| Formula | Space group | Case | Method | Mean nearest-neighbour distance [Å] | Slab thickness d between the centres of the outermost atoms [Å] | Shortest interatomic distance [Å] |
|---|---|---|---|---|---|---|
| CsScGeBr6 | P312 | (11-20) surface, 14.0 Å film | r2SCAN | 2.702 | 13.01 | 2.430 |
| GaAlCl4 | P21/c | (001) surface, 9.4 Å film | PBEsol | 2.272 | 8.369 | 2.146 |
| Hf3NbCN2 (100) | I4mm | 11.2 Å film | r2SCAN | 2.191 | 9.264 | 2.129 |
| Li2SnF6 (001) | P42/mnm | 4.6 Å film | HSE06 | 1.930 | 2.814 | 1.890 |
| TaWC2 (11-20) | P-6m2 | 5.9 Å film | r2SCAN | 2.090 | 4.368 | 2.013 |
| BaPd5Ga2 (010) | Immm | 10.6 Å film | r2SCAN | 2.573 | 9.623 | 2.411 |
| Co2Ag2Cu (001) | C2/m | 16.6 Å film | PBEsol | 2.462 | 15.37 | 2.292 |
| Nb2CrRu (110) | P4/mmm | 8.7 Å film | r2SCAN | 2.597 | 6.602 | 2.511 |
| LiAlSi2O6 (001) | C2/c | 4.9 Å film | HSE06 | 1.654 | 5.075 | 1.564 |
| CaPtGa2 (001) | Cmcm | 3.5 Å film | r2SCAN | 2.605 | 2.521 | 2.521 |
| Rb2HgGeSe4 | I-42m | (001) surface, 6.9 Å film | r2SCAN | 2.609 | 7.014 | 2.247 |
| TaTi2C3 | P-3m1 | (11-20) surface, 9.2 Å film | r2SCAN | 2.100 | 7.770 | 2.021 |